Simulation summary

| Crystal | System | Method | Remark | Reaction energy (each species adsorbed separately) [eV] |
|---|---|---|---|---|
| reaction RuO(tmm)* → Ru(tmm)* + O* on Ru(0001) | tmm: trimethylenemethane | optB88-vdW//rev-vdW-DF2 | this method puts whole depositions too far uphill | -0.17 |
| reaction Mo(Cp)* → Mo(cyclo[CCHCHCHCH])* + H* on Mo(110) | - | r2SCAN+rVV10//rev-vdW-DF2 | this method puts whole depositions too far uphill | -0.35 |